Task: estimate the PBEsol result for the band of the symmetric Si-Cl stretch of Cl bonded to Si (mixed with the Si-Si stretch of SiH bonded to two Cl and Si; one mode per cell) at the reacting site after the step SiH2Cl2(g) → SiHCl2* + H* (at two neighbouring top atoms (bare Si and bare Si)) on otherwise H-covered Si(111) (1.2 nm² cell) (remark: the product may have lower forms).
Answer: mean length of the stretching bonds 2.061 Å

Task: estimate the rev-vdW-DF2 result for the band of the Si-O stretch of OH bonded to Si (mixed with the bend of OH bonded to Si; motion of the slab's own bonds; one mode per cell) at the reacting site before the step O-H* + SiMe3Cl → O-SiMe2Cl* + CH4 on hydroxylated α-cristobalite SiO₂(101) (single silanols, 4.9 OH/nm²) (cell area 1.6 nm²).
Answer: mean length of the stretching bonds 1.645 Å

Q: What does r2SCAN+rVV10 give for the band of the symmetric N-H stretch of weakly hydrogen-bonded NH2 bonded to Si (2 modes per cell) at the reacting site after the step N-MoF5* + N2H4 → N-MoF4(NHNH2)* + HF (earlier: MoF6 binds at N-H and loses F as HF; one surface proton had also moved) on β-Si₃N₄(0001) covered with NH₂ (6.0 nm⁻²) and NH (6.0 nm⁻²) (cell area 1.5 nm²) (remark: the product may have lower forms)?
A: The mean length of the stretching bonds is 1.011 Å, the Cartesian force constant between the bond's two atoms (along the bond) is 41.9 eV/Å² and the hydrogen-bond length from H to N is 2.32 Å.